Computed values

[r2SCAN meta-GGA] orthorhombic AgCNS in Pnnm, Se substituting for Ag, 1 in 8 (remark: doubtful: the result may have an error that comes from the set-up or the analysis): largest spin moment on one atom = 0.168 μB
[rSCAN] RbGa2F7 in Cmmm: electron effective mass = 0.46 electron masses
[HSEsol] Ir3Ga2Al (110) surface in P4/mmm, 8.5 Å film: work function = 5.23 eV
[r2SCAN meta-GGA] Cd5HgS4Te2 in P1, neutral S vacancy defect (site 4 of 4), 24-atom cell: calculated widest gap near the Fermi level = 1.024 eV, calculated gap between filled and empty levels = 1.024 eV
[r2SCAN meta-GGA] TaMo3 (100) surface in P4/nmm, 9.5 Å film: density of states within about 0.2 eV of the Fermi level = 0.867 states/eV per atom
[HISS] SrLaO4 (010) surface in Cm, 6.1 Å film: density of states within about 0.2 eV of the Fermi level = 0.644 states/eV per atom
[r2SCAN meta-GGA] Hf2RhAu3 (110) surface in P4mm, 4.9 Å film: work function = 4.42 eV
[GGA-PBEsol] double perovskite barium indium tantalate, substitutional Sr impurity at the Ba site, 1 in 8: substitution energy = 0.27 eV
[HSE06 hybrid DFT] MgBiO3 in R-3: calculated band gap = 2.00 eV
[HSEsol] Y2Au4ZnGa3 in C222, substitutional Pd impurity at the Au site (site 2 of 3), 1 in 12: density of states within about 0.4 eV of the Fermi level = 0.383 states/eV per atom
[r2SCAN meta-GGA] Mg2Hf2Zr in I4/mmm, neutral Mg vacancy defect, 25-atom cell: mean outward shift of the defect site's first shell of neighbours = -0.011 Å, largest shift of a host atom = 0.049 Å
[GGA-PBEsol] K3LaBr6 (11-20) surface in R-3, 12.4 Å film: ionization energy = 6.16 eV
[PET-OMat-S (machine-learned potential)] GdCu4Ga in F-43m: volume = 15.1 Å³ per atom
[optPBE-vdW] MgHgI2 in R-3m (remark: doubtful: it includes the strain energy of another functional's geometry): formation energy = -1.02 eV per atom
[PET-OMat-S (machine-learned potential)] Au2GaSn2 in Cmc2_1: volume = 24.9 Å³ per atom
[GGA-PBEsol] CaMnIn5 in P4/mmm, neutral In vacancy defect (12-fold site), 28-atom cell, from the pure elements: formation energy = 0.95 eV
[GGA-PBEsol] Zr2Ni2Sn in P4_2/mnm: formation energy = -0.64 eV per atom
[BEEF-vdW] rock-salt ScSe in Fm-3m, (110) surface, 3.8 Å film: work function = 3.38 eV
[r2SCAN+SOC] orthorhombic palladium monosilicide, substitutional As impurity at the Pd site, 1 in 16 (remark: doubtful: it includes the strain energy of another functional's geometry): substitution energy = 3.18 eV
[GGA-PBEsol] La3Pt3Bi4 in I-43d, Hf substituting for La, 8.33% Hf: density of states within about 0.4 eV of the Fermi level = 0.726 states/eV per atom
[HSE06 hybrid DFT] orthorhombic gadolinium nickelate (100) surface, 5.5 Å film: ionization energy = 6.86 eV
[BEEF-vdW] SrRu2SiP (100) surface in I4mm, 8.2 Å film: work function = 4.10 eV
[DFT-LDA] PuTe in Fm-3m, (110) surface, 10.9 Å film: magnetic moment = 2.91 μB per atom
[MGGAC] Mg3La4Y in P4/mmm: density of states within about 0.2 eV of the Fermi level = 1.121 states/eV per atom
[HSE06 hybrid DFT] K2ThSnSe4 in P2/m, neutral interstitial H atom, 32-atom cell: calculated widest gap near the Fermi level = 1.835 eV, calculated gap between filled and empty levels = 0.000 eV, largest spin moment on one atom = 0.083 μB
[GGA-PBEsol] Cd5CuZnSTe6 in P1, middle pair (remark: doubtful): interaction energy of the pair (negative for attraction) = -0.112 eV
[BEEF-vdW] Rb4In4Po3Te in Cm: calculated band gap = 0.00 eV
[r2SCAN meta-GGA] Ag2CdSiS3Se in Cm: volume = 23.0 Å³ per atom
[GGA-PBEsol] Sb4Te3 in R-3m, substitutional Br impurity at the Te site (3-fold site), 1 in 12: substitution energy = -0.08 eV
[r2SCAN meta-GGA] Ba3Zr2TaO9 in P-3m1, substitutional N impurity at the O site (next to 2 Zr), 1 in 18: density of states within about 0.4 eV of the Fermi level = 0.150 states/eV per atom
[GGA-PBEsol] TaRuSi in Pnma, (010) surface, 7.7 Å film: density of states within about 0.2 eV of the Fermi level = 0.879 states/eV per atom
[BLYP] TaIr (100) surface in Pmma, 6.9 Å film: density of states within about 0.2 eV of the Fermi level = 1.202 states/eV per atom